Calculated properties

Pd5Se2 in C2/c by DFT (PBEsol) (remark: without LO-TO splitting) => highest-frequency Γ mode without LO–TO splitting 225 cm-1
Ti6CSb2 in Fm-3m by PET-OMat-S (machine-learned potential) (remark: without LO-TO splitting) => highest-frequency Γ mode without LO–TO splitting 566 cm-1
TaNbSn in I4mm by DFT (PBEsol) (remark: without LO-TO splitting) => highest-frequency Γ mode without LO–TO splitting 214 cm-1
Ir2Cr in Cmcm by DFT (PBEsol) (remark: without LO-TO splitting) => highest-frequency Γ mode without LO–TO splitting 289 cm-1
InCuAu in I4/mmm by PET-MAD-S 1.6 (machine-learned potential) (remark: without LO-TO splitting) => highest-frequency Γ mode without LO–TO splitting 179 cm-1
Fe5PtPdNi3 in Amm2 by DFT (PBEsol) (remark: without LO-TO splitting) => highest-frequency Γ mode without LO–TO splitting 278 cm-1
Cu2RhSe4 in P2/m by PET-OMat-S (machine-learned potential) (remark: without LO-TO splitting) => highest-frequency Γ mode without LO–TO splitting 238 cm-1
Mo2W3S7Se3 in Cm by rVV10 (remark: without LO-TO splitting) => highest-frequency Γ mode without LO–TO splitting 413 cm-1
MgZrPtAg in F-43m by SevenNet-0 (machine-learned potential) (remark: without LO-TO splitting) => highest-frequency Γ mode without LO–TO splitting 239 cm-1
Sn2Te2Se in R-3m by rVV10 (remark: without LO-TO splitting) => highest-frequency Γ mode without LO–TO splitting 153 cm-1
ZrRh5In4 in P4/mmm by DFT (PBEsol) (remark: without LO-TO splitting) => highest-frequency Γ mode without LO–TO splitting 224 cm-1
Sn4Fe in P4/mcc by DFT (PBEsol) (remark: without LO-TO splitting) => highest-frequency Γ mode without LO–TO splitting 259 cm-1
Co2AgAl3 in P4/mmm by SevenNet-l3i5 (machine-learned potential) (remark: without LO-TO splitting) => highest-frequency Γ mode without LO–TO splitting 331 cm-1
Ni5Pd7 in C2/m by MEAM (force field) (remark: without LO-TO splitting) => highest-frequency Γ mode without LO–TO splitting 236 cm-1
SnPd2P in Pnma by PET-MAD-S 1.6 (machine-learned potential) (remark: without LO-TO splitting) => highest-frequency Γ mode without LO–TO splitting 318 cm-1
PdNiIn2 in Fm-3m by MACE-MPA-0 (machine-learned potential) (remark: without LO-TO splitting) => highest-frequency Γ mode without LO–TO splitting 144 cm-1
Al2Ga3InN6 in C2 by DFT (PBEsol) (remark: without LO-TO splitting) => highest-frequency Γ mode without LO–TO splitting 704 cm-1
Ca2Mg3Y in P4/mmm by DFT (PBEsol) (remark: without LO-TO splitting) => highest-frequency Γ mode without LO–TO splitting 215 cm-1
RhNiCu2 in R-3m by PET-OMat-S (machine-learned potential) (remark: without LO-TO splitting) => highest-frequency Γ mode without LO–TO splitting 273 cm-1
ordered Hf0.5Ti1.5Mn in P4/mmm by DFT (PBEsol) (remark: without LO-TO splitting) => highest-frequency Γ mode without LO–TO splitting 334 cm-1
Ti6SnSb2 in P-62m by DFT (PBEsol) (remark: without LO-TO splitting) => highest-frequency Γ mode without LO–TO splitting 315 cm-1
SnGeSeTe in R3m by DFT (PBEsol) (remark: without LO-TO splitting) => highest-frequency Γ mode without LO–TO splitting 164 cm-1
YAsS4 in P-1 by PET-OMAD-S+D3(BJ) (machine-learned potential) (remark: without LO-TO splitting) => highest-frequency Γ mode without LO–TO splitting 447 cm-1
FeCr3 in R-3m by MEAM (force field) (remark: without LO-TO splitting) => highest-frequency Γ mode without LO–TO splitting 240 cm-1